{"compound": "an antiparallel bilayer of WS2 on MoS2 in AbA CbC stacking", "system": "sites lettered from the bottom, anions in capitals, strained to a common lattice, doped by two symmetric gates, carriers at 300 K, atoms held fixed", "method": "rev-vdW-DF2 with spin-orbit coupling", "remark": "not checked against measurements", "electronic free energy relative to AbA BaB stacking with 3×10¹³ electrons per cm² [meV per unit cell]": 18.71}